Formula  Space group  System  Theory  Remark  Surface binding energy per adsorbed Cl atom with respect to ½ Cl2 (negative if favourable, not ZPE-corrected) [eV]
hexagonal molybdenum phosphide (MoP)  P-6m2  freestanding (11-20) thin film (t = 0.65 nm), 4 layers of atoms, upper face decorated with ordered chlorine adatoms at an areal density of 5.6 nm⁻²  RPBE on rescaled r2SCAN geometries  not checked against measurements; the adsorbed atoms are so close that they probably repel and overlap  -2.13
orthorhombic titanium disilicide (TiSi2)  Fddd  freestanding (010) thin film (t = 1.24 nm), a < b < c, 18 atomic layers thick, both surfaces Si-terminated and cut 0.72 Å above the next Ti layer, ordered Cl adlayer of 4.9 atoms/nm² on the top surface  r2SCAN  not checked against measurements  -2.53